{"compound": "ZrPtPdIn", "space_group": "F-43m", "method": "HSE", "density of states N(E) averaged over approximately E_F ± 0.4 eV [states/eV per atom]": 0.458}
{"compound": "Ca5Zn2Sb", "space_group": "Fmmm", "method": "r²SCAN", "lattice parameter a [angstrom]": 11.32, "unit cell dimension b [angstrom]": 11.32, "cell length c [angstrom]": 14.68}
{"compound": "Mn2Rh3Si (010) surface", "space_group": "Cmmm", "system": "6.3 Å thick", "method": "r²SCAN", "remark": "doubtful: it includes the strain energy of another functional's geometry", "surface energy σ [J/m²]": 1.9}
{"compound": "Co4Ni (100) surface", "space_group": "C2/m", "system": "7.1 Å thick", "method": "GGA-PBEsol", "density of states N(E) averaged over approximately E_F ± 0.2 eV [states/eV per atom]": 1.128, "DOS spin polarization near E_F [%]": -72.13, "largest atomic spin magnetic moment [μ_B]": 1.807}